DFT results

amorphous SiO2 with 4.1 OH per nm², band of the symmetric C-H stretch of CH3 bonded to N (2 modes per cell) at the reacting site before the step (O)2Hf(NEtMe)2* + H2O → (O)2Hf(NEtMe)(OH)* + HNEtMe (earlier: Hf(NEtMe)4 binds at O-H and loses NEtMe as HNEtMe, then the grafted group loses NEtMe as HNEtMe to another O-H), 1.5 nm² cell
functional: rev-vdW-DF2
remark: one small patch, and a learned potential made the glass
average length of the stretching bonds: 1.109 Å

HfO2 [Pca21], Ta on Hf's site next to Zr on Hf's site, charge -1, spin 1, about C1 symmetry, nucleus: Ta with 7 O at 2.12 to 2.30 Å, part of the defect and with the most spin
functional: DD-PBE0 on HSE06 geometries
remark: transition-metal guests' couplings missed their lab check; the electron may be partly the host's own; the orbital term is left out, and may be large; the isotropic part lacks core polarization
A$_{dip}$(¹⁸¹Ta) (A∥ = A$_{iso}$ + 2A_dip): 15.6 MHz

amorphous Ga-Zn oxide (Ga:Zn = 1:2), Ga atom (neighbours O at 1.82, 1.88 and 1.88 Å; nearest metal Zn at 2.74 Å; 1.73 Å from the defect) with the most spin in its sphere at an O vacancy holding one H (charge 0; as H on metal; the missing O was bonded to 1 Ga and 2 Zn; nearest metals Zn at 1.2 Å, Ga at 1.7 Å, Zn at 2.5 Å, Zn at 3.3 Å and Ga at 3.4 Å)
functional: LAK on r2SCAN geometries
remark: a learned potential made the glass; it may ionize in a larger cell; this form is never the stable one in HSE06
integrated s spin density within the atom's PAW sphere: 0.100 electrons
p contribution to the atom's net spin in its projector augmented-wave (PAW) sphere: 0.097 electrons
spin-up minus spin-down d occupation in the atom's PAW sphere: 0.002 electrons

monoclinic (P21/c) Hf0.5Zr0.5O2 with Sr on 3.12% of the cation sites, compensating vacancies on 1.56% of the O sites and uncompensated vacancies on 1.56% of the O sites, stress-free, one quasi-random Zr16Hf15SrO62 cell
functional: r2SCAN+rVV10
remark: not checked against measurements
mean static relative permittivity at constant strain: 18.7
direction-averaged optical permittivity: 4.90
minimum principal static dielectric constant (clamped, constant strain): 15.3
intermediate principal low-frequency dielectric constant at constant strain, ionic plus electronic: 19.7
highest principal component of the static clamped-strain permittivity: 21.1